{"compound": "L12 Pt3Sn", "method": "r2SCAN", "remark": "the lattice has imaginary phonons at 295 K in one or more functionals", "a-axis length [angstrom]": 4.026, "experimental value": "a = 4.01 Å (L1_2, 298 K)"}